Q: What does r²SCAN give for LiGeTaO5 [C2/c, No. 15]?
A: The mean distance from the Li site to its 7 nearest neighbours is 2.520 Å.